Calculated properties

According to r2SCAN+rVV10, US4I (space group P-1) has a mean Bader charge (U) of 2.04 e, a mean Bader charge (S) of -0.41 e and a mean Bader charge (I) of -0.39 e.
According to r2SCAN+U, triclinic ZnMn₂GaO₆ (space group P1, triclinic) has a mean Bader charge (Zn) of 1.37 e, a mean Bader charge (Mn) of 1.94 e, a mean Bader charge (Ga) of 1.99 e and a mean Bader charge (O) of -1.21 e.
At the DFT-r2SCAN level, orthorhombic V₃IrPt₂ (space group Imma, orthorhombic) shows a mean Bader charge (V) of 1.15 e, a mean Bader charge (Ir) of -1.17 e and a mean Bader charge (Pt) of -1.14 e.
According to DFT-r2SCAN, Ba4Pd5As5 (space group Cmcm) has a mean Bader charge (Ba) of 1.32 e, a mean Bader charge (Pd) of -0.42 e and a mean Bader charge (As) of -0.63 e.